Calculated properties

| compound | case | method | remark | result |
|---|---|---|---|---|
| a-InGaZnO (In:Ga:Zn = 2:1:2) | Ga atom (neighbours O at 1.81, 1.82 and 1.93 Å; H at 1.60 Å; nearest metal Ga at 3.05 Å; 1.6 Å from the defect) at an O vacancy holding one H (charge +1; as H on metal; the missing O was bonded to 1 In, 1 Ga and 1 Zn; nearest metals Ga at 1.7 Å, In at 2.3 Å, Zn at 2.4 Å, In at 3.3 Å and Zn at 3.3 Å) | r²SCAN ΔSCF | not checked against measurements; a learned potential made the glass; without the cell's charged background, about 0.2 eV higher per unit of positive charge | core-level Ga 2p binding-energy shift (relative to its element's mean in the defect-free film) 0.38 eV |
| amorphous Ga-Zn oxide (Ga:Zn = 1:5) | Ga atom (with a share of the trapped electrons; neighbours O at 1.83, 1.85 and 1.99 Å; nearest metal Ga at 2.42 Å; 1.27 Å from the defect) at an O vacancy (charge 0; the missing O was bonded to 2 Ga and 1 Zn; nearest metals Ga at 1.3 Å, Ga at 1.5 Å, Zn at 2.6 Å, Zn at 3.1 Å and Zn at 3.1 Å) | r²SCAN ΔSCF | not checked against measurements; a learned potential made the glass | core-level Ga 2p binding-energy shift (relative to its element's mean in the defect-free film) -0.51 eV |
| atomistic model 2 of the all-amorphous SiO2-on-InGaZnO4 stack | Ga atom (bonded to 4 O at 1.80 to 1.89 Å; 3.4 Å from the defect's centre; 3.4 Å into the amorphous InGaZnO4 from the interface) at an O vacancy with added F (charge +1; 4.0 Å into the amorphous InGaZnO4 from the interface) in a stack | r²SCAN ΔSCF on HSE06 geometries | atoms' shifts narrowly missed their lab check; one small model of the interface; includes a wider rearrangement of the stack; atoms move off their sites | core-level Ga 2p binding-energy shift (relative to the mean line inside the amorphous InGaZnO4 without the defect) 0.15 eV |
| amorphous gallium-zinc oxide (2:1 Ga:Zn) | nearest metal to an H on metal at an O vacancy holding one H (charge +1) | HSE06 ΔSCF on r²SCAN geometries | not checked against measurements; a learned potential made the glass; without the cell's charged background, about 0.2 eV higher per unit of positive charge; some sites include a lasting rearrangement of the glass | core-level Ga 2p binding-energy shift (relative to its element's mean in the defect-free film, mean over 23 sites where that is Ga) 0.05 eV; core-level Ga 2p binding-energy shift (relative to its element's mean in the defect-free film, lowest of 23 sites where that is Ga) -1.06 eV; core-level Ga 2p binding-energy shift (relative to its element's mean in the defect-free film, highest of 23 sites where that is Ga) 0.67 eV; core-level Ga 2p binding-energy shift (relative to its element's mean in the defect-free film, mean over the 18 sites where it's bonded to 3 O and 1 H) 0.13 eV; core-level Ga 2p binding-energy shift (relative to its element's mean in the defect-free film, mean over the 5 sites where it's bonded to 4 O and 1 H) -0.22 eV |